The (100) facet of Cu1 Ni1 P2 Sr1 (I-4m2, tetragonal) (12.0 Å film) was studied in SevenNet-l3i5 (machine-learned potential), where its surface energy γ equals 0.70 J/m^2. Within HSE06, the (001) facet of Nb6 Ta2 Ti1 (C2/m, monoclinic) (20.1 Å film) (remark: doubtful: it includes the strain energy of another functional's geometry) is found to have a surface energy γ of 2.72 J/m^2. Within r2SCAN, the (001) facet of Ag8 Cu1 (C2/m, monoclinic) (10.7 Å film) is found to have a surface energy γ of 1.06 J/m^2. Within PET-OMat-S+D3(BJ) (machine-learned potential), the (010) facet of ordered LiBr0.5I0.5 (Cm, monoclinic) (4.3 Å film) is found to have a surface energy γ of 0.25 J/m^2. Within MACE-MPA-0 (machine-learned potential), the (001) surface of BaCu2HfSe4 (I222) (12.7 Å film) is found to have a surface energy γ of 0.16 J/m^2. Within r2SCAN, the (010) surface of Mg2Cd2ZnS5 (Cm) (4.0 Å film) is found to have a surface energy γ of 0.47 J/m^2. The (010) facet of MnP-type NiGe (3.4 Å film) was studied in PBEsol, where its surface energy γ equals 1.50 J/m^2. The (11-20) facet of Ge1 Ni3 Si1 (P-6m2, hexagonal) (7.6 Å film) was studied in vdW-DF (remark: doubtful: it includes the strain energy of another functional's geometry), where its surface energy γ equals 1.39 J/m^2.